Ba3BO3As in P6_3/mmc, arsenic vacancy, growth conditions giving the lowest defect formation energy / r2SCAN with HSE06 band edges (remark: further charges may be stable) / defect formation energy E^f for a mid-gap Fermi level: 0.46 eV
CaSrTeSe in R3m, selenium vacancy / r2SCAN+rVV10 with HSE06 band edges (remark: further charges may be stable) / (2+/1+) level relative to the valence band maximum: 0.82 eV / (2+/1+) level's depth below the conduction band minimum: 1.59 eV / (1+/0) level relative to the valence band maximum: 1.86 eV / (1+/0) level's depth below the conduction band minimum: 0.55 eV
Sr2Ir5B4 in Fmmm, (001) surface, ending in half a plane of Ir over Sr / r2SCAN / E_vac − EF: 3.4 eV
grossular garnet Al2Ca3Si3O12, magnesium-for-aluminum substitution / r2SCAN with HSE06 band edges (remark: further charges may be stable) / emission FWHM at 300 K for electron capture in charge state 0: 0.77 eV
double perovskite lanthanum zinc titanate, (001) facet, terminated by a half-occupied layer of La2O2, with 2 O, ZnTi, 2 O, La2O2 and 2 O beneath, from the bulk band edges / r2SCAN / electron affinity (EA): 0.7 eV
HfBaSi3O9 in P-6c2, aluminum-for-hafnium substitution / r2SCAN with HSE06 band edges (remark: further charges may be stable) / unpaired electron count at charge 0: 1 / unpaired electron count at charge -1: 0.00
BaSbO4B in Pnma, oxygen vacancy, Wyckoff site 4c, atomic coordinates 0.41, 0.25, 0.58 / DD-RSH-CAM (remark: further charges may be stable) / (2+/0) level relative to the valence band maximum: 3.43 eV / (2+/0) level's depth below the conduction band minimum: 2.66 eV
SnLa6P4 in Cmcm, (010) facet, terminated by Sn (out of LaSn), with 2 La, La (out of LaSn) and 2 P beneath / r2SCAN+rVV10 / E_vac − EF: 3.2 eV
ScAlN2 in Pmc21 / r2SCAN / formation energy per atom: -1.7 eV/atom
AgYSrSe3 in Cmcm, (010) facet, Sr-terminated, with 2 Se beneath / r2SCAN+rVV10 / calculated surface electronic gap: 1.36 eV
tin selenide in Pnma / r2SCAN+rVV10 / E_exf per unit area: 32.3 meV/Å^2 / exfoliation energy: 152 meV/atom / monolayer IP: 4.66 eV
wurtzite AlN in P63mc, Be on Al's site next to Si on Al's site / HSE06 / magnetic moment (q = +1): 1 μB / magnetic moment (q = 0): 0 μB
PdS2O8 in C2/m, (010) facet, terminated by 2 O, with PdS2O4 beneath / r2SCAN+rVV10 / surface energy σ: 0.1 J/m^2
Sr2P in R-3m / r2SCAN+rVV10 / net spin moment: 0.3 μ_B/atom
AsOF in Cc, (010) facet, AsF-terminated, with O beneath, from the bulk band edges / r2SCAN+rVV10 / IP: 6.8 eV
Ba3Sb2O in Pbam, (110) facet, Ba-terminated, with O beneath, from the bulk band edges / HSE06 / IP: 3.6 eV